Calculations on a substitutional fluorine impurity at the oxygen site adjacent to a substitutional fluorine impurity at the oxygen site in cubic scandium sesquioxide (space group Ia3̄, cubic) (ground-state configuration in each charge state) with hybrid DFT (HSE06) (remark: not checked against measurements) yield a trap level E_t − E_v (0/1-) of 5.40 eV, a pressure coefficient of the (0/-1) transition level relative to the valence band maximum of 15 meV/GPa and a linear pressure coefficient of E_CBM − ε(0/-1) of -7 meV/GPa.